At the r2SCAN meta-GGA level, the (001) face of Ga2Co5Mn in I4/mmm shows an E_surf of 2.16 J/m^2. At the r2SCAN meta-GGA level, the (20-21) surface of PrNiHg in P-62m (no spin) shows an E_surf of 1.03 J/m^2. According to r2SCAN meta-GGA, the (110) face of Ru2Bi2O7 in Fd-3m has an E_surf of 0.98 J/m^2. At the r2SCAN meta-GGA level, the (001) surface of SrCaTi2O6 in Cmcm shows an E_surf of 1.21 J/m^2. According to r²SCAN+rVV10, the (150) face of Ti4ZrPb5O15 in Cmm2 has an E_surf of 1.04 J/m^2. According to r2SCAN meta-GGA, the (101) face of V3Ta2B6 in Cmmm has an E_surf of 3.17 J/m^2. At the r2SCAN meta-GGA level, the (0001) surface of CoAs2O6 in P-31m shows an E_surf of 0.89 J/m^2. According to r2SCAN meta-GGA, the (110) face of Al2Ta3Si4 in C2 has an E_surf of 2.18 J/m^2. At the r2SCAN meta-GGA level, the (10-10) surface of Sr2Mg(CO3)3 in P31c shows an E_surf of 0.74 J/m^2. According to r²SCAN+rVV10, the (100) face of TiP2S6 in Fdd2 has an E_surf of 0.27 J/m^2. According to r2SCAN meta-GGA, the (221) surface of MnRh3 in Pm-3m has an E_surf of 2.24 J/m^2. At the r2SCAN meta-GGA level, the (01-12) face of CrFeO3 in R3c (remark: may be polar) shows an E_surf of 1.47 J/m^2.